DFT results

r²SCAN+rVV10 gives MgGaS2Cl [P-3m1, no. 164] (spin-paired calculation) a density of 3.05 g/cm³ and a cohesive energy of 3.88 eV/atom. DFT (PBEsol) predicts that HfGe4O10 [C2/m, no. 12] has a density of 6.54 g/cm³ and an energy above competing phases of 69 meV/atom. r2SCAN meta-GGA predicts that Mg2Sn3O8 [P-1, no. 2] has a density of 5.83 g/cm³, an energy above competing phases of 76 meV/atom and a cohesive energy of 4.90 eV/atom. r2SCAN meta-GGA gives Zr3Os3GeP2 [P-62m, no. 189] a density of 11.44 g/cm³, an energy above competing phases of -5 meV/atom, a cohesive energy of 6.72 eV/atom and a states at Fermi level of 0.43 per eV per atom. r2SCAN meta-GGA gives CaGe3Se6 [R3, no. 146] a density of 4.61 g/cm³, an energy above competing phases of 86 meV/atom and a cohesive energy of 3.51 eV/atom. r2SCAN meta-GGA gives Fe4CoBi2 [I4/mcm] a density of 9.61 g/cm³, an energy above competing phases of 348 meV/atom, a cohesive energy of 3.72 eV/atom and a states at Fermi level of 0.72 per eV per atom. DFT (PBEsol) gives Ba2CoNi3Si4 [P-4m2, no. 115] a density of 5.59 g/cm³, an energy above competing phases of 89 meV/atom and a states at Fermi level of 0.65 per eV per atom. r2SCAN meta-GGA predicts that Ti3Re2AlB4 [P6_3/mmc, no. 194] has a density of 8.66 g/cm³, a cohesive energy of 6.40 eV/atom and a states at Fermi level of 0.501 per eV per atom. r²SCAN+U+rVV10 predicts that La2NiHfO6 [P2_1/c, no. 14] has a density of 7.84 g/cm³ and an energy above competing phases of 1 meV/atom. r2SCAN meta-GGA gives Cs2CaLa2Ti4O13 [Cmc2_1, no. 36] a density of 5.35 g/cm³, an energy above competing phases of 0 meV/atom and a cohesive energy of 6.37 eV/atom. r²SCAN+rVV10 predicts that Y3InSe5 [P2/m] has a density of 5.05 g/cm³, an energy above competing phases of 59 meV/atom and a cohesive energy of 5.08 eV/atom. r2SCAN meta-GGA gives SrPd [Fm-3m, no. 225] (spin-paired calculation) a density of 5.51 g/cm³, a cohesive energy of 3.37 eV/atom and a states at Fermi level of 0.041 per eV per atom.